DFT results

Within optB88-vdW, tetragonal SrHfIr2Al(100) surface [I-4m2, tetragonal] (8.5 Å film) is found to have a workfunction of 3.10 eV. The (10-11) surface of NiSn [P6/mmm] (8.3 Å film) was studied in HISS, where its workfunction equals 4.81 eV. monoclinic PdAuSn6Sb2(100) surface [C2, monoclinic] (11.6 Å film) was studied in r2SCAN+SOC (remark: doubtful: the cells may differ in a second way, such as a distortion that only some of them made, so their differences needn't come from the stated change), where its workfunction equals 4.21 eV. Within r2SCAN+SOC, trigonal Pt2Ga2Al(10-10) surface [P-3m1, trigonal] (11.0 Å film) is found to have a workfunction of 4.86 eV. Within PBEsol, rhombohedral Rb3Na2AuSb2(10-10) surface [R-3m, rhombohedral] (8.3 Å film) is found to have a workfunction of 2.64 eV. tetragonal ThFe2Si2(100) surface [I4/mmm, tetragonal] (8.0 Å film) was studied in PBEsol, where its workfunction equals 4.33 eV. A (100) slab of BaAgCuSb2 (about 7 Å thick (on the ordered crystal's own axes)) was studied in r²SCAN, where its workfunction equals 3.95 eV. Within r²SCAN, the (110) face of tetragonal molybdenum phosphide (MoP) [I41md, tetragonal] (5.6 Å film) is found to have a workfunction of 4.44 eV. Within PBEsol, tetragonal Nb2Co2In(101) surface [P4/mbm, tetragonal] (8.4 Å film) is found to have a workfunction of 3.96 eV. tetragonal Nb8Au(110) surface [I4/mmm, tetragonal] (20.5 Å film) was studied in HISS, where its workfunction equals 4.53 eV. Within r²SCAN, the (100) surface of B2NP [P-4m2] (4.3 Å film) is found to have a workfunction of 5.67 eV. Within HSE06, orthorhombic ScCuB(100) surface [Cmcm, orthorhombic] (3.4 Å film) is found to have a workfunction of 3.30 eV. Within PBEsol, tetragonal LaRh2P2(100) surface [P4/nmm, tetragonal] (8.3 Å film) is found to have a workfunction of 3.97 eV. The (11-20) surface of Mg6Ir2Ag [P-3m1] (4.5 Å film) was studied in PBEsol, where its workfunction equals 3.41 eV. Within HSE06, tetragonal La4SnSe3(100) surface [I4/mmm, tetragonal] (9.2 Å film) is found to have a workfunction of 2.81 eV. Within PBEsol, tetragonal Sc2ZrAl5(100) surface [I4/mmm, tetragonal] (10.2 Å film) is found to have a workfunction of 3.88 eV. Within HSE06, the (110) surface of CaYPt2 [P4/mmm] (4.9 Å film) is found to have a workfunction of 2.86 eV. orthorhombic Mg5Au6Ga(001) surface [Immm, orthorhombic] (6.9 Å film) was studied in MVS (remark: doubtful), where its workfunction equals 4.13 eV. tetragonal MgVRu2(110) surface [P4/mmm, tetragonal] (4.2 Å film) was studied in r²SCAN, where its workfunction equals 4.58 eV. The (111) surface of MoCr [Fd-3m] (13.8 Å film) was studied in LDA, where its workfunction equals 4.51 eV. Within PBEsol, monoclinic Ti3Sn2N5(100) surface [C2/m, monoclinic] (20.0 Å film) is found to have a workfunction of 3.82 eV. monoclinic ScIrGa2(001) surface [P21/m, monoclinic] (4.8 Å film) was studied in HSE06, where its workfunction equals 4.12 eV. Within rMS-RPBEl, the (101) surface of Fe3Co2Pd [P4/mmm] (10.4 Å film) is found to have a workfunction of 4.13 eV. tetragonal TaCu2Al(110) surface [P4mm, tetragonal] (9.9 Å film) was studied in WC, where its workfunction equals 4.19 eV.